orthorhombic In₂AlP₂Sb (#44), (100) face, 6.3 Å film / PET-OMat-S (machine-learned potential) / E_surf: 0.54 J/m2